First-principles data

## IrNiRu2Cu2 (C2/m, no. 12)
r²SCAN results
computed band gap Eg: 0.00 eV

## Au2Ag12In5 (C2/m, no. 12), (110) surface, film 13.3 angstroms in thickness
HSE results
computed band gap Eg: 0.00 eV